Calculated properties

LAK gives rhombohedral ordered W<sub>0.5</sub>Mo<sub>0.5</sub>S<sub>2</sub> (space group No. 160) (remark: doubtful: it includes the strain energy of another functional's geometry) a ΔH<sub>f</sub> of -0.89 eV/atom.